Calculations on N on O's site in HfB2O5 (P21/c) with r2SCAN, against HSE06's band edges yield a donor CTL below the CB minimum of 5.14 eV, an acceptor charge transition level referenced to the VBM of 2.85 eV and a N defect level depth (deepest level) of 2.85 eV.
With r2SCAN, against HSE06's band edges, we obtain for a Cu_i center in kyanite (Al2SiO5) a donor CTL below the CB minimum of 1.15 eV, an acceptor charge transition level referenced to the VBM of 6.55 eV and a distance of the deepest charge transition level from the closer band edge of 2.64 eV.
Calculations on a H_i center in monoclinic zinc ruthenium chloride Zn2RuCl6 (C2/m) with r2SCAN+rVV10, against HSE06's band edges yield a donor CTL below the CB minimum of 2.57 eV, an acceptor charge transition level referenced to the VBM of 1.87 eV, a distance of the deepest charge transition level from the closer band edge of 1.77 eV and a H⁺ interstitial formation energy at the valence band edge of 0.96 eV.
Calculations on a Ru_i center in tetragonal zinc tantalate (P4_2/mnm) with r2SCAN, against HSE06's band edges yield a donor CTL below the CB minimum of 0.81 eV and a distance of the deepest charge transition level from the closer band edge of 2.13 eV.
Calculations on a H_i center in zinc-blende ZnS (F-43m) with r2SCAN, against HSE06's band edges yield a donor CTL below the CB minimum of 1.21 eV, a distance of the deepest charge transition level from the closer band edge of 1.21 eV, an acceptor charge transition level referenced to the VBM of 2.16 eV and a H⁺ interstitial formation energy at the valence band edge of 0.44 eV.
Calculations on interstitial H in Nb3Sb2Te5 (I-43m) with r2SCAN+rVV10, against HSE06's band edges yield a donor CTL below the CB minimum of 0.21 eV, an acceptor charge transition level referenced to the VBM of 1.06 eV and a distance of the deepest charge transition level from the closer band edge of 0.21 eV.
Calculations on interstitial H in LiMg2AgAs2 (I-42d) with r2SCAN+rVV10, against HSE06's band edges yield a donor CTL below the CB minimum of 0.63 eV, an acceptor charge transition level referenced to the VBM of 0.73 eV, a distance of the deepest charge transition level from the closer band edge of 0.63 eV and a H⁺ interstitial formation energy at the valence band edge of 1.32 eV.
Calculations on a H_i center in trigonal B4AsP3 (P3m1) with r2SCAN+rVV10, against HSE06's band edges yield a donor CTL below the CB minimum of 1.05 eV, an acceptor charge transition level referenced to the VBM of 0.44 eV, a distance of the deepest charge transition level from the closer band edge of 0.44 eV and a H⁺ interstitial formation energy at the valence band edge of 2.79 eV.
Calculations on a Sb_Te center in monoclinic TaTeCl3 (P2/c) with r2SCAN+rVV10, against HSE06's band edges yield a donor CTL below the CB minimum of 1.58 eV, an acceptor charge transition level referenced to the VBM of 1.07 eV and a distance of the deepest charge transition level from the closer band edge of 0.73 eV.
With r2SCAN+rVV10, against HSE06's band edges, we obtain for interstitial H in AlSbSi2As8Te6 (R3) a donor CTL below the CB minimum of 0.64 eV, an acceptor charge transition level referenced to the VBM of 0.71 eV, a distance of the deepest charge transition level from the closer band edge of 0.64 eV and a H⁺ interstitial formation energy at the valence band edge of 0.85 eV.
With r2SCAN, against HSE06's band edges, we obtain for a H_i center in trigonal Y6Ge2RuS14 (P3) a donor CTL below the CB minimum of 0.84 eV, an acceptor charge transition level referenced to the VBM of 1.35 eV, a distance of the deepest charge transition level from the closer band edge of 0.84 eV and an E_f(H_i⁺) at the VBM referenced to H2(g) of 0.34 eV.
With r2SCAN, against HSE06's band edges, we obtain for Ni on Cu's site in LiCuAl2S4 (Pc) a donor CTL below the CB minimum of 2.72 eV, an acceptor charge transition level referenced to the VBM of 2.95 eV, a distance of the deepest charge transition level from the closer band edge of 1.25 eV, an acceptor PL peak energy of 2.40 eV and a classical barrier for nonradiative carrier capture of 4.55 eV.
Calculations on a H_i center in tetragonal silver zinc aluminum telluride AgZn2AlTe4 (I-4) with r2SCAN, against HSE06's band edges yield a donor CTL below the CB minimum of 0.96 eV, an acceptor charge transition level referenced to the VBM of 0.88 eV, a distance of the deepest charge transition level from the closer band edge of 0.88 eV and a H⁺ interstitial formation energy at the valence band edge of 1.09 eV.
Calculations on interstitial F in AlGeO2(AsO4) (P1) with r2SCAN, against HSE06's band edges yield a donor CTL below the CB minimum of 4.20 eV.
Calculations on a V_O center in tetragonal MgSr2TeO6 with r2SCAN, against HSE06's band edges yield a donor CTL below the CB minimum of 2.26 eV and a distance of the deepest charge transition level from the closer band edge of 2.26 eV.
With r2SCAN, against HSE06's band edges, we obtain for a H_i center in monoclinic CuGeSiP3 (Cc) a donor CTL below the CB minimum of 0.18 eV, an acceptor charge transition level referenced to the VBM of 0.59 eV, a distance of the deepest charge transition level from the closer band edge of 0.18 eV and a H⁺ interstitial formation energy at the valence band edge of 1.19 eV.
Calculations on a H_i center in orthorhombic cesium palladium telluride Cs2Pd3Te4 (Fmmm) with r2SCAN+rVV10, against HSE06's band edges yield a donor CTL below the CB minimum of 0.51 eV, a distance of the deepest charge transition level from the closer band edge of 0.51 eV and a H⁺ interstitial formation energy at the valence band edge of 1.11 eV.
With r2SCAN+rVV10, against HSE06's band edges, we obtain for an Al_Sn center in trigonal SnCa2ON2 (P-3m1) a donor CTL below the CB minimum of 2.61 eV, an aluminum acceptor ionization energy of 0.74 eV and a distance of the deepest charge transition level from the closer band edge of 0.74 eV.
Calculations on a H_i center in trigonal LuSbBr3 (P-3) with r2SCAN+rVV10, against HSE06's band edges yield a donor CTL below the CB minimum of 1.36 eV, an acceptor charge transition level referenced to the VBM of 0.23 eV, a distance of the deepest charge transition level from the closer band edge of 0.23 eV and a H⁺ interstitial formation energy at the valence band edge of 1.38 eV.
With r2SCAN, against HSE06's band edges, we obtain for a H_i center in tetragonal silver(II) oxide a donor CTL below the CB minimum of 0.14 eV, a distance of the deepest charge transition level from the closer band edge of 0.14 eV and a H⁺ interstitial formation energy at the valence band edge of -0.80 eV.
With r2SCAN, against HSE06's band edges, we obtain for a F_i center in orthorhombic TiGe2O6 (Pbcn) a donor CTL below the CB minimum of 1.70 eV, an acceptor charge transition level referenced to the VBM of 2.52 eV and a distance of the deepest charge transition level from the closer band edge of 1.70 eV.
With r2SCAN+rVV10, against HSE06's band edges, we obtain for a H_i center in tetragonal BeCuAgSiTe4 (I-4) a donor CTL below the CB minimum of 1.17 eV, an acceptor charge transition level referenced to the VBM of 0.57 eV, a distance of the deepest charge transition level from the closer band edge of 0.57 eV and a H⁺ interstitial formation energy at the valence band edge of 1.29 eV.
Calculations on a H_i center in orthorhombic copper gallium aluminum telluride Cu2GaAlTe4 (Pmn2_1) with r2SCAN+rVV10, against HSE06's band edges yield a donor CTL below the CB minimum of 0.92 eV, an acceptor charge transition level referenced to the VBM of 0.33 eV, a distance of the deepest charge transition level from the closer band edge of 0.33 eV and a H⁺ interstitial formation energy at the valence band edge of 1.59 eV.
With r2SCAN+rVV10, against HSE06's band edges, we obtain for Ga on Ge's site in GeSCl2 (Pna21) (remark: relaxed again to a b axis 12% shorter than its try's) a donor CTL below the CB minimum of 3.04 eV.